When Ta segregated at the Σ3 (112)[11̄0] symmetric tilt grain boundary in fcc Rh (substituting on the most open Rh site, one solute atom per 0.71 nm²) is calculated with r2SCAN meta-GGA (remark: this method missed its lab check), the energy change on moving the solute from a substitutional site in bulk Rh to the segregation site is 0.17 eV.